1. CrW$_{2}$Se$_{4}$Te$_{2}$ [P3m1, no. 156], under biaxial strain of +1.5% in the (0001) plane: r²SCAN+rVV10 theoretical direct band gap 0.646 eV
2. Ca3WO6 [P21/c]: DFT-HSE06 theoretical direct band gap 4.852 eV, median optical excitation energy 9.639 eV
3. RbCaSbI6 [P312]: PBEsol0 theoretical direct band gap 3.945 eV
4. RbLiH2Br2Cl2 [C2], +2.4% uniaxial strain along [010]: DFT-HSE06 theoretical direct band gap 5.654 eV, hole eff. mass (directional harmonic avg.) 1.774 m_e
5. Ga3Al2P4Sb [Cm]: vdW-DF3-opt1 theoretical direct band gap 1.004 eV
6. Re$_{2}$Nb$_{2}$S$_{7}$Te [Pm, no. 6], under uniaxial strain of +0.5% in the [010] direction: rev-vdW-DF2 theoretical direct band gap 1.136 eV
7. Mg$_{2}$SnCdO$_{4}$ [Pmm2, no. 25]: DFT-HSE06 theoretical direct band gap 2.018 eV, median optical excitation energy 5.574 eV
8. Ge$_{2}$Sn$_{4}$Se$_{5}$Te [P3m1, no. 156], +1.5% shear, axes [1$\bar{1}$00] and [11$\bar{2}$0]: DFT-HSE06 theoretical direct band gap 0.452 eV
9. LiRbGeF$_{6}$ [P312, no. 149], under biaxial strain of +1% in the (11$\bar{2}$0) plane: PBEsol0 theoretical direct band gap 9.393 eV, median optical excitation energy 19.36 eV
10. Cd$_{2}$BeSeTe$_{2}$ [Imm2, no. 44]: mBJ theoretical direct band gap 1.872 eV
11. GeH$_{3}$Cl [Cmc2$_{1}$, no. 36], under an applied pressure of 2 GPa: DFT (LDA) theoretical direct band gap 4.380 eV
12. Lu$_{2}$YLa$_{3}$O$_{9}$ [P3m1, no. 156], uniaxial [0001] strain of +1.5%, laterally clamped: PBE0 theoretical direct band gap 6.299 eV
13. ZnSnPb$_{2}$S$_{4}$ [P4/mmm, no. 123]: DFT-HSE06 theoretical direct band gap 0.543 eV, median optical excitation energy 3.278 eV
14. SrBaSbI [R3m, no. 160]: DFT-HSE06 theoretical direct band gap 1.906 eV, VRH shear modulus G 12.20 GPa, Hill-averaged Young's modulus 30.81 GPa, c$_{11}$ 42.50 GPa, c$_{12}$ 14.35 GPa, c$_{13}$ 13.64 GPa
15. ZnPb$_{3}$Se$_{3}$Te [Pm, no. 6]: GW (G0W0@PBEsol) theoretical direct band gap 1.648 eV
16. C$_{20}$H$_{13}$Br$_{2}$As [P$\bar{1}$, no. 2]: TASK theoretical direct band gap 3.647 eV